Simulation summary

Cu2B2Se3S in C2 / r²SCAN / ion-clamped dielectric constant (r²SCAN) 8.61
Ti3NbB3O13 in R3 / r²SCAN / ion-clamped dielectric constant (r²SCAN) 4.74
Nb3TeI3Cl4 in P3m1 / r²SCAN / ion-clamped dielectric constant (r²SCAN) 7.09
Be2TeSe in I-42d / r²SCAN / ion-clamped dielectric constant (r²SCAN) 6.32
Sc2O3 in Pbcn / r²SCAN / ion-clamped dielectric constant (r²SCAN) 4.57 [expt.: Sc2O3 (Ia-3): electronic permittivity = 4 (from n squared)]
RbBiF4 in Pnma / r²SCAN / ion-clamped dielectric constant (r²SCAN) 2.78
Cs2NaAs3O9 in R3 / r²SCAN / ion-clamped dielectric constant (r²SCAN) 2.54
Ga4Si2As2TeSe3 in P3m1 / r²SCAN / ion-clamped dielectric constant (r²SCAN) 8.55
K3BiTe3 in P2_13 / r²SCAN / ion-clamped dielectric constant (r²SCAN) 5.42
TlCuSe4 in P212121 / r²SCAN / ion-clamped dielectric constant (r²SCAN) 12.19
cinnabar-type mercury(II) selenide in P3_221 / r²SCAN / ion-clamped dielectric constant (r²SCAN) 9.48 [expt.: HgSe (F-43m): electronic permittivity = 12.2]
Li2ZnAl2(CN2)5 in C222 / r²SCAN / ion-clamped dielectric constant (r²SCAN) 2.89
perovskite sodium magnesium hydride / r²SCAN / ion-clamped dielectric constant (r²SCAN) 3.34
NaBaTiNbO6 in R3m / r²SCAN / ion-clamped dielectric constant (r²SCAN) 5.22
Be2B2O5 in Imm2 / r²SCAN / ion-clamped dielectric constant (r²SCAN) 2.97
aluminium nitride in F-43m / r²SCAN / ion-clamped dielectric constant (r²SCAN) 4.26 [expt.: electronic permittivity = 4.2 (zinc blende)]
MoTe3O9 in P31c / r²SCAN / ion-clamped dielectric constant (r²SCAN) 5.55
ZnAlON in Pna2_1 / r²SCAN / ion-clamped dielectric constant (r²SCAN) 4.18
B4O3N2 in P2_1/m / r²SCAN / ion-clamped dielectric constant (r²SCAN) 3.12
ZnGa2GeP4 in I-42m / r²SCAN / ion-clamped dielectric constant (r²SCAN) 9.92
Cs2GeCl2F2 in Pnma / r²SCAN / ion-clamped dielectric constant (r²SCAN) 2.72
GaAl4P5 in Cmc2_1 / r²SCAN / ion-clamped dielectric constant (r²SCAN) 7.74
K3NaTa4O12 in Im-3m / r²SCAN / ion-clamped dielectric constant (r²SCAN) 4.85
Rb3MgTiBr9 in P6_322 / r²SCAN / ion-clamped dielectric constant (r²SCAN) 3.43